DFT results

When Bi/Na-substituted BaTiO3 in the perovskite structure (1 Ba-site Bi and 1 Ba-site Na per 8 f.u.) (lowest arrangement found, stress-free, space group Cm, pseudocubic axes a ≤ b ≤ c) is calculated with PBEsol on r²SCAN+rVV10 geometries (remark: not checked against measurements; functionals give different space groups), the site-averaged aa component of the O Born effective charge tensor is -3.13 e, the average Born effective charge of O along the b axis is -3.13 e and the ⟨Z*cc⟩ of O is -2.67 e.
When the Hf(Si)–O(N) pair in β-silicon nitride (P63/m) (charge 0, spin 1/2, on the N site with 3 Si at a mean 1.73 Å, about Cs symmetry) is calculated with HSE06 (remark: this charge is never the stable one), the spin population summed over all Hf atoms is 0.47 electrons, the spin population summed over all N atoms is 0.26 electrons, the spin population summed over all O atoms is 0.03 electrons and the spin population summed over all Si atoms is 0.24 electrons.
When O interstitial near the amorphous Al2O3/amorphous In3GaZn2O8 interface (2.2 Å into the amorphous Al2O3 from interface 1, bonded to 1 Al + 1 In + 1 O at charge +2, bonded to 2 Al + 1 In at charge -2) is calculated with HISS (remark: one site in one model; the glass itself may hold the carrier; the same calculation in HSE06 missed its lab check), the trap energy ET − EV for the +2/+1 transition, with respect to the a-In3GaZn2O8 valence band is 0.45 eV.
When an O atom (bonded to 3 In and 1 Zn; 3.02 Å from the defect) at an O vacancy (charge 0; the missing O was bonded to 1 In and 3 Zn; nearest metals Zn at 1.5 Å, In at 1.9 Å, Zn at 2.3 Å, Zn at 2.5 Å and Zn at 3.7 Å) in amorphous indium gallium zinc oxide with an atomic ratio of In:Ga:Zn = 2:1:2 is calculated with r²SCAN (remark: such values missed their lab check; a learned potential made the glass), the ¹⁷O C_Q is 1.12 MHz and the electric field gradient asymmetry parameter is 0.48.
When the reaction Ga-O-H* + SiH3(NiPr2) → Ga-O-SiH3* + HNiPr2 (next cycle's ligand exchange; following O-H* + GaMe3 → O-GaMe2* + CH4 and then O-GaMe2* + H2O → O-GaMe(OH)* + CH4 and then O-GaMe(OH)* + H2O → O-Ga(OH)2* + CH4; the grafted Ga is bonded to one O and one OH of the surface) on low-cristobalite SiO2(101) carrying 4.9 single (Q³) SiOH groups per 100 Å² (1.63 nm² cell) is calculated with r²SCAN+rVV10 (remark: not checked against measurements; the reference surface relaxed to a lower form; the starting fragment isn't quite the equation's), the initial-state adsorption energy ΔE_ads (negative if energetically favourable) is -0.98 eV, the ΔE from infinitely separated reactants to infinitely separated products is -0.62 eV, the energy change on going from infinitely separated reactants to surface-bound products, before any desorb is -1.00 eV and the energy change on desorption of the product molecule (adsorbed → gas) is 0.38 eV.
When Tc at the Ga position in InGaZnO4 (No. 10) (Ga and Zn ordered in rows, charge +1, spin 3/2, about Cs symmetry, nucleus: Zn with 4 O at 1.96 to 2.02 Å, 3.41 Å from the atom with the most spin, mean of 2 alike) is calculated with HSE06 (remark: the isotropic part lacks core polarization), the ⁶⁷Zn Fermi contact parameter a is 4.21 MHz and the axial hyperfine parameter b(⁶⁷Zn) (where A∥ = a + 2b) is 0.31 MHz.
When a Zn atom (bonded to 3 O and 1 H; to 4 O without the defect; 1.73 Å from the defect) at an O vacancy holding one H (charge +1; as H on metal; the missing O was bonded to 4 Zn; nearest metals Zn at 1.9 Å, Zn at 2.0 Å, Zn at 2.1 Å, Zn at 2.1 Å and Zn at 3.5 Å) in a-InZnO (In:Zn = 1:5) is calculated with r²SCAN (remark: such values missed their lab check; a learned potential made the glass), the ⁶⁷Zn NQCC (C_Q) is -10.2 MHz and the electric field gradient asymmetry parameter is 0.46.
We ran transition-state theory on ωB97M-V//r²SCAN+rVV10 on the reaction O-H* + ZnEt2 → O-ZnEt* + C2H6 (first ligand exchange) on GaAs (110) surface, OH:Ga = 1:1 and H:As = 1:1 in the top layer, OH on Ga and H on As (1.35 nm² cell) (remark: r2SCAN+rVV10 missed its lab check on barriers) and found that its log10 of the rate in s⁻¹ per unoccupied site for gas-phase reactant at 1 Torr crossing the barrier at 100 °C is -0.7, its log10 of the rate in s⁻¹ per unoccupied site for gas-phase reactant at 1 Torr crossing the barrier at 200 °C is -0.7, its log10 of the rate in s⁻¹ per unoccupied site for gas-phase reactant at 1 Torr crossing the barrier at 300 °C is -0.7, its log10 of the rate in s⁻¹ per unoccupied site for gas-phase reactant at 1 Torr crossing the barrier at 400 °C is -0.7, its log10(k/s⁻¹) from the adsorbed state at 100 °C is 1.1 and its log10(k/s⁻¹) from the adsorbed state at 200 °C is 3.4.